First-principles data

r²SCAN run on TlLiSe (No. 129) finished: Fröhlich coupling constant for holes = 3.29, binding energy of the large hole polaron = 48.5 meV, mean LO-phonon energy E_LO = 14 meV, optical dielectric constant entering the Fröhlich polaron model = 7.65, static dielectric constant ε_0 in the Fröhlich polaron model = 46.2